compound, system, theory, remark, result
amorphous InGaZnO4 (cooled at 3 K/ps), "O atom (bonded to 1 Ga and 2 Zn; to 2 Ga and 2 Zn without the defect; 2.87 Å from the defect) at an O vacancy (charge +2; the missing O was bonded to 1 In, 1 Ga and 1 Zn; nearest metals Ga at 2.2 Å, In at 2.3 Å, Zn at 2.3 Å, Zn at 2.7 Å and Zn at 3.2 Å)", HSE06 on r²SCAN geometries, such values missed their lab check; a learned potential made the glass, C_Q(¹⁷O) -4.17 MHz
amorphous In-Ga-Zn oxide (In:Ga:Zn = 5:1:3), "O atom (bonded to 3 In at 2.12 to 2.26 Å), defect-free, quenched sample 2", DFT-r2SCAN, such values missed their lab check; a learned potential made the glass, C_Q(¹⁷O) 6.46 MHz; quadrupolar asymmetry parameter ηQ 0.55
amorphous InGaZnO_x (In/Ga/Zn molar ratio 1/1/4), "O atom (bonded to 1 In, 1 Ga and 2 Zn at 1.89 to 2.17 Å), pristine, quenched model 3", r²SCAN with semicore states, such values missed their lab check; a learned potential made the glass, C_Q(¹⁷O) -2.89 MHz
"indium gallium oxide (amorphous, 1 In per 5 Ga)", "O atom (bonded to 1 In and 2 Ga; 2.76 Å from the defect) at an O vacancy holding two H (charge +2; as one H on metal and a hydroxyl; the missing O was bonded to 1 In and 3 Ga; nearest metals Ga at 1.9 Å, Ga at 2.2 Å, Ga at 2.3 Å, In at 2.5 Å and Ga at 3.6 Å)", LAK on r²SCAN geometries, such values missed their lab check; a learned potential made the glass, C_Q(¹⁷O) 5.76 MHz
amorphous In-Ga-Zn oxide (In:Ga:Zn = 2:1:1), "O atom (bonded to 3 In and 1 Ga; 3.67 Å from the defect) at interstitial H (charge -1; as H on metal; nearest metals In at 1.8 Å, In at 1.9 Å, Ga at 2.8 Å, In at 3.4 Å and Ga at 3.5 Å)", LAK on r²SCAN geometries, such values missed their lab check; a learned potential made the glass; usually not the lowest form at this charge, C_Q(¹⁷O) -3.47 MHz
"gallium zinc oxide (amorphous, 1 Ga per 2 Zn)", "O atom (bonded to 4 Zn; 3.82 Å from the defect) at interstitial H (charge -1; as H on metal; nearest metals Zn at 1.7 Å, Zn at 1.7 Å, Zn at 2.8 Å, Ga at 2.8 Å and Zn at 3.1 Å)", LAK on r²SCAN geometries, such values missed their lab check; a learned potential made the glass; usually not the lowest form at this charge, C_Q(¹⁷O) 2.39 MHz